With r2SCAN+rVV10, we obtain for AgMg2AlSe4 [I-42m] a bulk modulus K of 55 GPa.
With DFT (r2SCAN), we obtain for KTcO3 [Pm-3m] a bulk modulus K of 200 GPa.
Calculations on BaFe2O4 [Cmc21] with r2SCAN+U yield a bulk modulus K of 73 GPa.
Calculations on Ni2VTe2 [P4mm] with DFT (r2SCAN) yield a bulk modulus K of 73 GPa.